Simulation summary

clean (100) surface of silicon with p(2×2) ordering of buckled dimers, surface Si atom (bonded to 3 Si, and to Si of the adsorbate; 0.3 Å below the adsorbate-free surface's top heavy atom; one of 2 alike) beside reacted Si2H6 (split into 2 × SiH3 (on Si)), θ = 0.85 nm⁻² / PBEsol ΔSCF on r2SCAN+rVV10 geometries (remark: its lab check passed, but had no case like this; other products may be lower) / Si 2p3/2 binding energy (referenced to the vacuum level of the adsorbate-free surface, calibrated to one measured line) 104.29 eV / Si 2p3/2 core-level shift with respect to the substrate line -0.05 eV